Computed values

According to vdW-DF3-opt1, La$_5$PAs$_4$ in Immm has a N(E) within ~0.2 eV of E$_F$ of 0.111 states/eV per atom.
According to DFT (PBEsol), a Pb-for-Al substitution (site 4 of 5) in Al$_7$AgLa$_2$ in P4mm (1 of 28 replaced) has a N(E) within ~0.4 eV of E$_F$ of 0.414 states/eV per atom.